We ran DFT (PBEsol) on Cr2Mn3Al (110) (space group P4/mmm) (thickness t = 5.9 Å) (remark: doubtful) and found that its work function is 5.0 eV.
When MnNiCu2 (100) (space group I4/mmm) (thickness t = 3.5 Å) is calculated with hybrid DFT (HSE06), the calculated band gap is 0.0 eV.
We ran DFT (PBEsol) on Mg2Cd2S3Te (space group R3m) and found that its elastic Debye temperature is 224.6 K.
When a neutral Cr vacancy (V_Cr) in La2Cr2CSi2 (space group I4/mmm) (35-atom cell, chemical potentials of the pure elements) is calculated with DFT (PBEsol), the formation energy is 2.5 eV.
When CsCl-type ScZn (110) (thickness t = 11.7 Å) is calculated with hybrid DFT (HSE06), the calculated band gap is 0.0 eV.
When the neutral H interstitial (H_i) in RbKSe5 (space group Cm) (28-atom cell, chemical potentials of the pure elements) is calculated with SCAN (remark: doubtful: it includes the strain energy of another functional's geometry), the formation energy is 0.7 eV.
When a neutral Ni vacancy in Sc3Pd2Ni (space group P4/mmm) (24-atom cell) is calculated with PBEsol+DMFT, the largest lasting moment of a d shell in the paramagnet is 0.075 μB and the largest instantaneous moment of a d shell is 1.034 μB.
We ran hybrid DFT (HSE06) on Ru at the W position (Ru_W) in D019 WIr3 (1 of 6 replaced) and found that its density of states within about 0.4 eV of the Fermi level is 0.513 states/eV per atom.